DFT results

transition-state theory on rev-vdW-DF2//r2SCAN+rVV10 predicts that the reaction SiH2* → SiH* + H* (decomposition of an adsorbed fragment; the group's H moves to a surface Si atom that is two bonds from its site) bridging the two atoms of one dimer (Si and Si) on Si(001)-(2×1), bare except at the reaction site (2.36 nm² cell) (remark: r2SCAN+rVV10 missed its lab check on barriers; the path was followed in a higher electronic state) has a log10 of the rate constant of crossing the barrier in s⁻¹ (400 °C) of 5.9, a log10 of the rate constant of crossing the barrier in s⁻¹ (600 °C) of 7.5, a log10 of the rate constant of crossing the barrier in s⁻¹ (800 °C) of 8.6 and a log10 of the rate constant of crossing the barrier in s⁻¹ (1000 °C) of 9.3.

transition-state theory on rev-vdW-DF2//r2SCAN+rVV10 predicts that the reaction H* + H* → H2(g) (recombinative desorption) at two neighbouring rebonded atoms at a step's foot (Si-H and Ge-H) on Si(001)-(2×1):H with rebonded SB steps (4.73 nm² cell) (remark: r2SCAN+rVV10 missed its lab check on barriers) has a log10 of the rate constant of crossing the barrier in s⁻¹ (400 °C) of 1.8, a log10 of the rate constant of crossing the barrier in s⁻¹ (600 °C) of 4.7, a log10 of the rate constant of crossing the barrier in s⁻¹ (800 °C) of 6.5 and a log10 of the rate constant of crossing the barrier in s⁻¹ (1000 °C) of 7.8.

transition-state theory on rev-vdW-DF2//r2SCAN+rVV10 predicts that the reaction O-H* + NbF5 → O-NbF4* + HF (first ligand exchange) on OH-terminated α-cristobalite SiO₂(101) with 4.9 OH nm⁻² as single silanols (1.63 nm² cell) (remark: r2SCAN+rVV10 missed its lab check on barriers; the products lie above the transition state) has a log10 of the rate constant of crossing the barrier in s⁻¹ (from the adsorbed state, 400 °C) of 7.4.